Calculated properties

VB3 in C2/m | r2SCAN (remark: metallic, and in good metals electrons carry most of the heat) | electronic thermal conductivity from the Wiedemann–Franz law at 300 K 51 W/mK | ratio of bulk modulus to shear modulus 1.09 | longitudinal sound velocity 11.7 km/s | shear sound velocity 7.50 km/s | average speed of sound 8.24 km/s | Θ<sub>D</sub> 1241 K | minimum phonon thermal conductivity 3.8 W/mK
tetragonal Dy<sub>2</sub>CdGe<sub>2</sub> in No. 127 | r2SCAN (remark: metallic, and in good metals electrons carry most of the heat) | electronic thermal conductivity from the Wiedemann–Franz law at 300 K 18 W/mK | ratio of bulk modulus to shear modulus 1.56 | longitudinal sound velocity 4.18 km/s | shear sound velocity 2.46 km/s | average speed of sound 2.73 km/s | Θ<sub>D</sub> 289 K | minimum phonon thermal conductivity 0.64 W/mK
monoclinic Ni<sub>2</sub>B in No. 12 | r2SCAN (remark: metallic, and in good metals electrons carry most of the heat) | electronic thermal conductivity from the Wiedemann–Franz law at 300 K 86 W/mK | ratio of bulk modulus to shear modulus 2.36 | longitudinal sound velocity 6.78 km/s | shear sound velocity 3.53 km/s | average speed of sound 3.95 km/s | Θ<sub>D</sub> 568 K | minimum phonon thermal conductivity 1.8 W/mK
tetragonal CaRuAsF in No. 129 | r2SCAN (remark: metallic, and in good metals electrons carry most of the heat) | electronic thermal conductivity from the Wiedemann–Franz law at 300 K 25 W/mK | ratio of bulk modulus to shear modulus 1.98 | longitudinal sound velocity 5.06 km/s | shear sound velocity 2.78 km/s | average speed of sound 3.10 km/s | Θ<sub>D</sub> 362 K | minimum phonon thermal conductivity 0.91 W/mK
orthorhombic CaNiAu in No. 74 | r2SCAN (remark: metallic, and in good metals electrons carry most of the heat) | electronic thermal conductivity from the Wiedemann–Franz law at 300 K 42 W/mK | ratio of bulk modulus to shear modulus 2.60 | longitudinal sound velocity 4.05 km/s | shear sound velocity 2.04 km/s | average speed of sound 2.29 km/s | Θ<sub>D</sub> 260 K | minimum phonon thermal conductivity 0.66 W/mK
La2AsSe in R-3m | r2SCAN+rVV10 (remark: metallic, and in good metals electrons carry most of the heat) | r²SCAN Wiedemann-Franz electronic thermal conductivity κ<sub>el</sub> at 300 K 38 W/mK | ratio of bulk modulus to shear modulus 1.77 | longitudinal sound velocity 4.55 km/s | shear sound velocity 2.58 km/s | average speed of sound 2.87 km/s | Θ<sub>D</sub> 279 K | minimum phonon thermal conductivity 0.58 W/mK
tetragonal MgAgAu<sub>2</sub> in No. 139 | r2SCAN (remark: metallic, and in good metals electrons carry most of the heat) | electronic thermal conductivity from the Wiedemann–Franz law at 300 K 170 W/mK | ratio of bulk modulus to shear modulus 3.82 | longitudinal sound velocity 3.46 km/s | shear sound velocity 1.52 km/s | average speed of sound 1.72 km/s | Θ<sub>D</sub> 198 K | minimum phonon thermal conductivity 0.54 W/mK
rhombohedral NaZr<sub>2</sub>AsTe<sub>2</sub> in No. 166 | r2SCAN+rVV10 (remark: metallic, and in good metals electrons carry most of the heat) | PBEsol+SOC carrier thermal conductivity LσT at 300 K 8.9 W/mK | ratio of bulk modulus to shear modulus 1.73 | longitudinal sound velocity 4.21 km/s | shear sound velocity 2.41 km/s | average speed of sound 2.67 km/s | Θ<sub>D</sub> 272 K | minimum phonon thermal conductivity 0.59 W/mK
trigonal Nb<sub>2</sub>W<sub>4</sub>Mo<sub>3</sub> in No. 164 | r2SCAN (remark: metallic, and in good metals electrons carry most of the heat) | electronic thermal conductivity from the Wiedemann–Franz law at 300 K 140 W/mK | ratio of bulk modulus to shear modulus 2.23 | longitudinal sound velocity 5.60 km/s | shear sound velocity 2.96 km/s | average speed of sound 3.31 km/s | Θ<sub>D</sub> 390 K | minimum phonon thermal conductivity 1.0 W/mK
tetragonal YTiPt<sub>6</sub> in No. 123 | r2SCAN (remark: metallic, and in good metals electrons carry most of the heat) | electronic thermal conductivity from the Wiedemann–Franz law at 300 K 44 W/mK | ratio of bulk modulus to shear modulus 2.37 | longitudinal sound velocity 4.48 km/s | shear sound velocity 2.33 km/s | average speed of sound 2.60 km/s | Θ<sub>D</sub> 307 K | minimum phonon thermal conductivity 0.80 W/mK
Pd2Si in P-62m | r2SCAN (remark: metallic, and in good metals electrons carry most of the heat) | electronic thermal conductivity from the Wiedemann–Franz law at 300 K 33 W/mK | ratio of bulk modulus to shear modulus 3.64 | longitudinal sound velocity 5.27 km/s | shear sound velocity 2.36 km/s | average speed of sound 2.67 km/s | Θ<sub>D</sub> 328 K | minimum phonon thermal conductivity 0.95 W/mK; vs experiment: Debye temperature 337 K (calorimetric, low-temperature specific heat)
orthorhombic TiMoAuAl in No. 47 | r2SCAN (remark: metallic, and in good metals electrons carry most of the heat) | electronic thermal conductivity from the Wiedemann–Franz law at 300 K 28 W/mK | ratio of bulk modulus to shear modulus 2.42 | longitudinal sound velocity 5.32 km/s | shear sound velocity 2.75 km/s | average speed of sound 3.07 km/s | Θ<sub>D</sub> 367 K | minimum phonon thermal conductivity 0.96 W/mK
Pd2Au2Al in I4/mmm | r2SCAN (remark: metallic, and in good metals electrons carry most of the heat) | electronic thermal conductivity from the Wiedemann–Franz law at 300 K 110 W/mK | ratio of bulk modulus to shear modulus 4.15 | longitudinal sound velocity 3.99 km/s | shear sound velocity 1.70 km/s | average speed of sound 1.93 km/s | Θ<sub>D</sub> 230 K | minimum phonon thermal conductivity 0.66 W/mK
tetragonal YAuAl<sub>3</sub> in No. 107 | r2SCAN (remark: metallic, and in good metals electrons carry most of the heat) | electronic thermal conductivity from the Wiedemann–Franz law at 300 K 42 W/mK | ratio of bulk modulus to shear modulus 2.24 | longitudinal sound velocity 5.01 km/s | shear sound velocity 2.65 km/s | average speed of sound 2.96 km/s | Θ<sub>D</sub> 328 K | minimum phonon thermal conductivity 0.79 W/mK
tetragonal SrRu<sub>2</sub>Ge<sub>2</sub> in No. 139 | r2SCAN (remark: metallic, and in good metals electrons carry most of the heat) | electronic thermal conductivity from the Wiedemann–Franz law at 300 K 26 W/mK | ratio of bulk modulus to shear modulus 1.45 | longitudinal sound velocity 4.62 km/s | shear sound velocity 2.77 km/s | average speed of sound 3.06 km/s | Θ<sub>D</sub> 340 K | minimum phonon thermal conductivity 0.79 W/mK
rhombohedral TiV<sub>2</sub>C<sub>2</sub> in No. 166 | r2SCAN (remark: metallic, and in good metals electrons carry most of the heat) | electronic thermal conductivity from the Wiedemann–Franz law at 300 K 42 W/mK | ratio of bulk modulus to shear modulus 1.71 | longitudinal sound velocity 8.80 km/s | shear sound velocity 5.05 km/s | average speed of sound 5.61 km/s | Θ<sub>D</sub> 761 K | minimum phonon thermal conductivity 2.2 W/mK